When graphite (C) (P6₃/mmc) is calculated with r²SCAN+rVV10, the mean Bader basin volume (C) is 8.7 Å³.